DFT results

Calculations on ordered Sn<sub>0.25</sub>Si<sub>0.75</sub> [P-4m2] (external pressure of 2 GPa) with HSE06 hybrid DFT yield a theoretical band-gap energy of 0.71 eV. With r2SCAN+rVV10, we obtain for Zr<sub>2</sub>CoSi<sub>2</sub> [C2/m] (ε_[010] = +1.6%, uniaxial) a mean atomic volume of 15.9 Å³ per atom. Calculations on ordered In<sub>0.6</sub>Al<sub>0.4</sub>As<sub>0.2</sub>Sb<sub>0.8</sub> [R3m] (external pressure of 3 GPa) with r2SCAN meta-GGA (remark: without LO-TO splitting) yield a highest phonon wavenumber at q = 0 (without LO–TO splitting) of 370 cm-1. With RPA@r2SCAN, we obtain for Zr<sub>2</sub>AlN [R3m] a ΔE<sub>f</sub> of -1.14 eV atom⁻¹.